Calculated properties

orthorhombic SrBa<sub>2</sub>O<sub>3</sub> (space group Cmcm), pressure: 4.5 GPa; DD-RSH-CAM; calculated band-gap energy: 5.24 eV
cubic Ge<sub>3</sub>P<sub>4</sub> (space group P-43m), fixed Si<sub>3</sub>P<sub>4</sub> cell; MGGAC; calculated band-gap energy: 0.53 eV
C15 V<sub>2</sub>Ta (space group Fd-3m), -0.8% biaxial strain parallel to (111); DFT (r2SCAN) (remark: without LO-TO splitting); top zone-centre optical mode: 361 cm-1
rhombohedral CaAg<sub>4</sub>As<sub>2</sub> (space group R-3m), fixed Ag<sub>4</sub>CaSb<sub>2</sub> cell; r²SCAN+D3(BJ); electronic DOS in a window of about ±0.2 eV centered on the Fermi energy: 0.059 states/eV per atom
SnPAsO6 (space group P312); hybrid DFT (HSE06); elastic Debye temperature θ<sub>D</sub>: 532.0 K
Fe5Co (space group P-62m); HISS; calculated band-gap energy: 0.00 eV
ScCu2Zn (space group Fm-3m); TM; volume per atom: 14.2 Å³/atom
trigonal CdLiKSe<sub>2</sub> (space group P3m1); TM (remark: doubtful: the cell isn't fully relaxed); enthalpy of formation: -1.03 eV per atom
MgNi2In (space group P4/mmm); DFT-PBEsol; longitudinal sound speed in the polycrystalline material: 4.882 km/s; aggregate shear-wave velocity V<sub>S</sub>: 2.402 km/s; elastic Debye temperature θ<sub>D</sub>: 331.4 K
CsOsF6 (space group R-3m); RS-DDH; calculated band-gap energy: 6.48 eV
trigonal Pt<sub>2</sub>TiS<sub>2</sub>Se<sub>4</sub> (space group P3m1), -1.5% biaxial strain parallel to (0001); GFN1-xTB (tight binding) (remark: doubtful: it relaxed to a cell whose proportions differ from the given one's by over 8%); electronic DOS in a window of about ±0.2 eV centered on the Fermi energy: 1.154 states/eV per atom; ΔE vs. the undeformed cell: 2.526 meV/atom; mean in-plane stress σ<sub>∥</sub> (positive = tensile): -1.342 GPa
rhombohedral RhAu<sub>2</sub>CsCl<sub>6</sub> (space group R-3), pressure: 6 GPa; N12-SX; calculated band-gap energy: 2.75 eV